DFT (LDA) predicts that a (10-10)-oriented CaY2Ag6 surface (P6/mmm) (7.0 Å film) has a theoretical band gap of 0.00 eV.

rev-vdW-DF2 gives silver replacing platinum (AgPt) (site 2 of 4) in Pt9Zn2Sn (P4/mmm) (1 in 18) a near-Fermi-level density of states (DOS, window half-width ≈ 0.4 eV) of 0.700 states/eV per atom.

DFT (LDA) gives YZnRhGe2 (I-4m2) a near-Fermi-level density of states (DOS, window half-width ≈ 0.2 eV) of 0.378 states/eV per atom.

rev-vdW-DF2 predicts that ZrSnPtSe3Te3 (Cm) (remark: doubtful: it includes the strain energy of another functional's geometry) has a heat of formation of -0.50 eV per atom.

DFT-PBEsol gives a (100)-oriented ordered Mg0.2Hg0.4Zn0.4Se surface (I-4m2) (6.2 Å film) a specific surface energy of 0.36 J m-2.

MS-B86bl predicts that Ga substituting for Au in Ba3Au2In7 (R-3m) (25% Ga) has a near-Fermi-level density of states (DOS, window half-width ≈ 0.4 eV) of 0.446 states/eV per atom.

rVV10 predicts that C3NH5Br (P-1) (remark: doubtful) has an electron effective mass m* of 2.40 mₑ.

DFT-PBEsol gives a (11-20)-oriented ordered Mg0.25Hg0.5Zn0.25S surface (R3m) (6.0 Å film) an electron affinity (EA) of 4.16 eV.

DFT-HSE06 gives MoRu3Al2 (P4/mmm) a near-Fermi-level density of states (DOS, window half-width ≈ 0.4 eV) of 0.360 states/eV per atom.

DFT-PBEsol predicts that RbLiSnF6 (P312) has a min. optical phonon freq. at Γ (imag. as negative) of 63.39 cm-1.

DFT (LDA) predicts that BaMgPb (P4/nmm) has a V/N of 32.1 Å³/atom.

DFT-HSE06 gives NiCu6 (P-1) a V/N of 11.7 Å³/atom.